Simulation summary

Formula & Case & Functional & Result & experiment \\
\hline
NaCl-type InAs & on the lattice of InP & r2SCAN meta-GGA & elastic constant C44 24.66 GPa; Poisson's ratio (Hill average) 0.335; longitudinal speed of sound in a polycrystal 4.747 km/s; transverse speed of sound in a polycrystal 2.363 km/s; elastic Debye temperature 287.2 K & unstrained InAs (F-43m): Poisson's ratio = 0.3, longitudinal speed of sound = 4.35 km/s, transverse speed of sound = 2.35 km/s, Debye temperature = 249 K (bulk value) \\
cubic perovskite MnTlF3 & -1% uniaxial strain along [001] & DFT (PBEsol) & net moment 0.00 μB/atom & - \\